Calculated properties

B2GP-PLYP-D3(BJ)//ωB97X-D3(BJ) run on gaseous Mn(OH)(Me-amd)⁺, quintet, cation of: (N,N'-dimethylacetamidinato)(hydroxo)manganese finished: E_elec(S=3) − E_elec(S=2) = 0.33 eV